hydroxylated monoclinic ZrO2(-111), with 4.5 bridging OH per nm², C atom (in C12H29N3Ta; bonded to N and 3 C) of the adsorbed product of the step O-H* + Ta(NtBu)(NEt2)3 → O-Ta(NtBu)(NEt2)2* + HNEt2, coverage 0.75 per nm²
functional: PBEsol ΔSCF on r2SCAN+rVV10 geometries
remark: not checked against measurements; the product may have lower forms
core-level C 1s binding-energy shift (relative to C bonded to N and 3 C in gaseous Ta(NtBu)(NEt2)3): -0.56 eV

hydroxylated alpha-phase Al$_2$O$_3$ (0001) with 15.3 × 10¹⁴ bridging OH groups per cm², C atom (in C7H11NZr; bonded to 3 H and N; one of 2 alike) of the adsorbed product of the step O-H* + O-Zr(C5H5)(NMe2)2* → (O)2Zr(C5H5)(NMe2)* + HNMe2 (earlier: ZrCp(NMe2)3 binds at O-H and loses NMe2 as HNMe2), coverage 0.73 per nm²
functional: r2SCAN ΔSCF on r2SCAN+rVV10 geometries
remark: not checked against measurements; the product may have lower forms
ΔBE(C 1s) relative to C bound to 3 H and N in CpZr(NMe2)3 vapor: -1.35 eV
initial-state part of the C 1s shift (relative to C bonded to 3 H and N in gaseous ZrCp(NMe2)3): -0.62 eV
final-state effect on the C 1s BE shift relative to C bonded to 3 H and N in gaseous ZrCp(NMe2)3: -0.73 eV

Ir(111) with a quarter monolayer of O adsorbed at fcc hollows in a (2×2) pattern, C atom (bonded to H and 2 C, and to O of the surface) of intact adsorbed CpH, coverage 0.98 per nm²
functional: PBEsol ΔSCF on r2SCAN+rVV10 geometries
remark: not checked against measurements; a bond of the surface opens
core-level C 1s binding-energy shift (relative to C bonded to H and 2 C in gaseous CpH, 1.35 and 1.50 Å from its heavy neighbours, after adding the adsorbate-free surface's work function): 1.01 eV

hydroxylated monoclinic HfO2(-111), with 2.3 terminal OH and 2.3 bridging OH per nm², C atom (in C12H30N4W; bonded to 3 H and N; C-N 1.47 Å; one of 3 alike) of reacted W(NtBu)2(NMe2)2 (turned into C12H31N4OW (with OH from the slab, on Hf and O)), coverage 0.57 per nm²
functional: PBEsol ΔSCF on r2SCAN+rVV10 geometries
remark: not checked against measurements; other products may be lower
ΔE$_B$(C 1s) w.r.t. C bonded to 3 H and N in gas-phase W(NtBu)2(NMe2)2: -0.72 eV

clean Mo(110) surface, C atom (bonded to 3 H, and to 2 Mo of the surface) of intact adsorbed AlHMe2, coverage 0.89 per nm²
functional: r2SCAN ΔSCF on r2SCAN+rVV10 geometries
remark: not checked against measurements; partly dissociated, with a bond stretched by over 18%; at best metastable, as a reacted form is lower
core-level C 1s binding-energy shift (relative to C bonded to 3 H and Al in gaseous AlHMe2, after adding the adsorbate-free surface's work function): -0.96 eV
initial-state part of the C 1s shift (relative to C bonded to 3 H and Al in gaseous AlHMe2, after adding the adsorbate-free surface's work function): 2.24 eV
final-state (screening) part of the C 1s shift (relative to C bonded to 3 H and Al in gaseous AlHMe2, after adding the adsorbate-free surface's work function): -3.20 eV

O(2×2)/Ru(0001) surface with hcp-site O at 1/4 ML coverage, C atom (bonded to O and 3 C; one of 4 alike) of intact adsorbed Hf(OtBu)4, coverage 0.57 per nm²
functional: r2SCAN ΔSCF on r2SCAN+rVV10 geometries
remark: not checked against measurements; a bond of the surface opens
core-level C 1s binding-energy shift (relative to C bonded to O and 3 C in gaseous Hf(OtBu)4, after adding the adsorbate-free surface's work function): -0.36 eV
initial-state part of the C 1s shift (relative to C bonded to O and 3 C in gaseous Hf(OtBu)4, after adding the adsorbate-free surface's work function): 1.03 eV
final-state (screening) part of the C 1s shift (relative to C bonded to O and 3 C in gaseous Hf(OtBu)4, after adding the adsorbate-free surface's work function): -1.39 eV

α-cristobalite SiO2(101) with 4.9 single silanols per nm², C atom (bonded to 2 H, O and C; one of 5 alike) of intact adsorbed Nb(OEt)5, coverage 0.61 per nm²
functional: HSE06 ΔSCF on r2SCAN+rVV10 geometries
remark: not checked against measurements
core-level C 1s binding-energy shift (relative to C bonded to 2 H, O and C in gaseous Nb(OEt)5): -0.14 eV

bare Al(111), C atom (in C6MoO5; bonded to O and Mo; one of 5 alike) of reacted Mo(CO)6 (split into C6MoO5 (on Al) and O (on Al)), coverage 0.91 per nm²
functional: r2SCAN ΔSCF on r2SCAN+rVV10 geometries
remark: not checked against measurements; other products may be lower
C 1s core-level shift (work function of the adsorbate-free surface added) with respect to C bound to O and Mo in gaseous molybdenum hexacarbonyl: -3.20 eV
initial-state part of the C 1s shift (relative to C bonded to O and Mo in gaseous hexacarbonylmolybdenum, after adding the adsorbate-free surface's work function): -0.98 eV
final-state (screening) part of the C 1s shift (relative to C bonded to O and Mo in gaseous hexacarbonylmolybdenum, after adding the adsorbate-free surface's work function): -2.22 eV

Pt(111) with a quarter monolayer of O adsorbed at fcc hollows in a (2×2) pattern, C atom (in C5H4N; bonded to H and 2 C; 3.7 Å above the adsorbate-free surface's top heavy atom) of reacted pyridine (split into C5H4N (on O and Pt) and H (on Pt)), coverage 0.94 per nm²
functional: RPBE ΔSCF on r2SCAN+rVV10 geometries
remark: not checked against measurements; other products may be lower
core-level C 1s binding-energy shift (relative to C bonded to H and 2 C in gaseous pyridine, 1.39 and 1.39 Å from its heavy neighbours, after adding the adsorbate-free surface's work function): -1.06 eV

hydroxylated wurtzite ZnO(0001) surface with 5.6 OH per nm² in bridge sites, C atom (bonded to H, 2 C and Hf) of intact adsorbed HfCp(NMe2)3, coverage 0.92 per nm²
functional: r2SCAN ΔSCF on r2SCAN+rVV10 geometries
remark: not checked against measurements; the slab has an unscreened polarization field; partly dissociated, with a bond stretched by over 18%; a bond of the surface opens
C 1s CLS (zero at C attached to H, 2 C and Hf in gas-phase Hf(C5H5)(NMe2)3): -3.64 eV
initial-state part of the C 1s shift (relative to C bonded to H, 2 C and Hf in gaseous HfCp(NMe2)3): -2.44 eV
final-state (screening) contribution to the C 1s core-level binding-energy shift relative to C bonded to H, 2 C and Hf in gaseous HfCp(NMe2)3: -1.20 eV

OH-terminated anatase TiO$_2$(001) (4.7 terminal OH nm⁻²), C atom (bonded to 2 H and 2 C; one of 2 alike) of intact adsorbed BuNH2, coverage 0.78 per nm²
functional: HSE06 ΔSCF on r2SCAN+rVV10 geometries
remark: not checked against measurements; the real surface's full reconstruction is left out; at best metastable, as a reacted form is lower
core-level C 1s binding-energy shift (relative to C bonded to 2 H and 2 C in gaseous BuNH2, a mean over 2 such atoms): -0.01 eV